## gallium mononitride, complex formed by a calcium atom occupying a gallium lattice site and an iron atom occupying a gallium lattice site (CaGa–FeGa), charge -1, spin 5/2, about Cs symmetry, nucleus: Ga with 4 N at 1.94 to 1.96 Å, 3.19 Å from the atom with the most spin, mean of 2 alike
r²SCAN on HSE06 geometries results
remark: the isotropic part lacks core polarization; in a test radical the isotropic part was over 25% off the all-electron value
isotropic hf interaction constant a of ⁶⁹Ga: 7.02 MHz
⁶⁹Ga anisotropic hyperfine parameter b (A∥ = a + 2b): 0.96 MHz